Computed values

With LAK ΔSCF on r²SCAN geometries, we obtain for a Zn atom (with a share of the trapped electrons; neighbours O at 2.05, 2.07 and 2.12 Å; nearest metal Zn at 2.38 Å; 1.41 Å from the defect) at an O vacancy with one H 4.0 Å away (charge -1; as H on metal; the missing O was bonded to 1 Ga and 2 Zn; the metals nearest to the vacant site are Zn at 1.4 Å, Zn at 1.7 Å, Ga at 2.1 Å, Ga at 3.1 Å and Zn at 3.2 Å) in amorphous gallium-zinc oxide (1:2 Ga:Zn) (remark: not checked against measurements; a learned potential made the glass; metals trap two of the electrons, and in HSE06 such forms are almost never as stable as charge +1; without the cell's charged background, about 0.2 eV higher per unit of positive charge) a Zn 2p core-level binding energy shift relative to the Zn average in the defect-free film of -0.09 eV.